First-principles data

* K3Na2TlBr6 (space group C2/m): r2SCAN+rVV10 electron effective mass along b 0.49 m_e, me* (28° from c*) 0.99 m_e, electron effective mass along an axis tilted 6 degrees from [10−1] 3.0 m_e
* FrCmS2 (space group R-3m, No. 166): r2SCAN+rVV10 mn* parallel to the (001) plane 0.47 m_e, electron mass parallel to the c-axis 0.61 m_e